DFT (PBEsol) predicts that tetragonal RhCu$_{2}$In [#123] (+2.4% strain applied along the [001] axis) has a density of states within about 0.2 eV of the Fermi level of 0.229 states/eV per atom, a mean Fermi velocity of 6.920 10⁵ m/s, an energy relative to the unstrained cell of 3.398 meV/atom and a uniaxial stress, positive in tension of 3.339 GPa.
r2SCAN+D3(BJ) gives tetragonal BaMgBiF [#129] (+2% equibiaxial strain in (001), other strain components zero) a lowest optical phonon at the zone centre (negative if imaginary) of 53.79 cm⁻¹, a mean electronic relative permittivity of 7.223 and a long-wavelength refractive index (mean over directions) of 2.688.
DFT (PBEsol) predicts that monoclinic CaHfF$_{6}$ [#12] has a static dielectric constant of 6.
HSE06+D3(BJ) predicts that trigonal ordered In$_{0.25}$Ga$_{0.75}$Te$_{0.5}$S$_{0.5}$ [#156] has a mean electron effective mass of 0.18 m_e.
DFT (PBEsol) gives tetragonal KBaSrLa$_{3}$Ca$_{6}$ [#107] a calculated band gap of 0.0 eV.
r2SCAN meta-GGA gives TiPtCoAl [F-43m] (remark: not the ground state) a formation energy of -0.9 eV/atom.
r2SCAN+rVV10 predicts that trigonal ordered Hf$_{0.5}$Ti$_{0.5}$S$_{0.5}$Se$_{1.5}$ [#156] (external pressure of 1.5 GPa) has a lattice constant a of 3.598 Å, a lattice constant c of 11.81 Å, a density of 6.209 g/cm³, a mean distance to the nearest neighbour of 2.559 Å and a mean distance from the Ti site to its 6 nearest neighbours of 2.557 Å.
HSE06 hybrid DFT gives triclinic Na$_{3}$InI$_{2}$Cl$_{4}$ [#2] (+1% (001) biaxial strain) a calculated smallest direct gap of 3.134 eV, an energy relative to the unstrained cell of 0.490 meV/atom and a mean in-plane stress, positive in tension of 0.257 GPa.
AFQMC predicts that monoclinic AsTeCl [#12] has a cohesive energy of 2.550 eV/atom.
r2SCAN meta-GGA gives CaCo2Ge2 [I4/mmm] a resistivity from phonons at 300 K (in the basal plane) of 17.36 μΩ cm, a resistivity from phonons at 300 K (along c) of 9.003 μΩ cm, an electron-phonon coupling constant λ of 0.167 and an electrons' mean free path at 300 K of 14.21 nm.
HSE06 hybrid DFT gives tetragonal ordered HgSn$_{0.5}$Ge$_{0.5}$P$_{2}$ [#82] a calculated band gap of 0.6 eV.
PBE0 predicts that orthorhombic B$_{4}$P$_{3}$Sb [#38] (+0.75% strain applied along the [100] axis) has a calculated band gap of 1.9 eV.
SevenNet-0 (machine-learned potential) predicts that monoclinic Pd$_{2}$AgAu [#10] has a lowest optical phonon at the zone centre (negative if imaginary) of 51.36 cm⁻¹.
MACE-MPA-0 (machine-learned potential) gives MgAg2ZrSe4 [I-42m] a volume of 29 Å³/atom.
r2SCAN meta-GGA gives tetragonal WPd$_{4}$ [#87] a volume of 15 Å³/atom.
PET-MAD-S 1.6 (machine-learned potential) gives orthorhombic Ba$_{2}$Zn$_{2}$Al [#71] a shear modulus (Hill average) of 13.06 GPa, a Young's modulus (Hill average) of 33.79 GPa, a Poisson's ratio (Hill average) of 0.294, a longitudinal speed of sound in a polycrystal of 3.060 km/s, a transverse speed of sound in a polycrystal of 1.653 km/s and an elastic Debye temperature of 176.7 K.
DFT (PBEsol) predicts that cubic CaMg$_{7}$Se$_{8}$ [#216] has a static dielectric constant of 7.
DFT-LDA predicts that TiRhCuSn [F-43m] has a lowest optical phonon at the zone centre (negative if imaginary) of 109.2 cm⁻¹.
r2SCAN meta-GGA gives tetragonal ZnCl$_{2}$ (zinc chloride) [#122] a mean lattice thermal conductivity at 300 K of 0.972 W/(m K), a lattice thermal conductivity across the c axis at 300 K of 0.747 W/(m K), a lattice thermal conductivity along the c axis at 300 K of 1.423 W/(m K) and a mean lattice thermal conductivity at 300 K with a single isotope of each element of 0.978 W/(m K).
r2SCAN+D3(BJ) gives tetragonal Na$_{2}$CsNbO$_{4}$ [#121] a static dielectric constant of 6.
optB88-vdW gives Hf3TaN3 [R3m] a density of states within about 0.2 eV of the Fermi level of 0.467 states/eV per atom.
PET-MAD-S 1.6 (machine-learned potential) predicts that tetragonal Ag$_{2}$CdZrS$_{4}$ [#121] has a volume of 25 Å³/atom.
DFT (PBEsol) predicts that SiO2 [P21/c] (+1.5% biaxial strain in the (100) plane) has an energy relative to the unstrained cell of -0.404 meV/atom and a mean in-plane stress, positive in tension of 0.666 GPa.
r2SCAN meta-GGA gives cubic CoPdAs [#216] (remark: doubtful: a missing or small moment may come from starting with too little spin, or none) a formation energy of -0.1 eV/atom.